First-principles data

When TaTi2C2N (P3m1) is calculated with DFT (LDA), the E_f is -1.2 eV atom⁻¹.

We ran DFT-PBEsol on tetragonal BaPdSiGe2 (I4mm) and found that its elastic stiffness constant C33 is 134.7 GPa, its elastic stiffness constant C44 is 53.00 GPa, its ν (Hill average) is 0.275, its longitudinal acoustic velocity (polycrystalline average) is 4.606 km s⁻¹, its aggregate shear-wave velocity V_S is 2.565 km s⁻¹ and its θ_D^el is 311.0 K.

We ran HISS on hexagonal HfCu2Al (P63/mmc) and found that its computed band gap E_g is 0.0 eV.

When monoclinic In3Ga3Sb2P4 (Cm) is calculated with r2SCAN+D3(BJ)-ATM, the E_f is -0.3 eV atom⁻¹.

We ran PET-OMat-S (machine-learned potential) on LaPdCuZn (R3m) and found that its E_f is -0.5 eV atom⁻¹.

We ran DFT-HSE06 on trigonal Li3LaAs2 (P-3m1) (remark: without LO-TO splitting) and found that its top zone-centre optical mode is 413 1/cm.

When GaB3Sb2As2 (Cm) (+1% uniaxial strain along [010]) is calculated with DFT-PBEsol, the total energy per atom referenced to zero strain is 0.673 meV/atom and the applied uniaxial stress (σ > 0 for tension) is 0.919 GPa.

We ran DFT-HSE06 on trigonal CsSiO6I (P312) (remark: without LO-TO splitting) and found that its top zone-centre optical mode is 792 1/cm.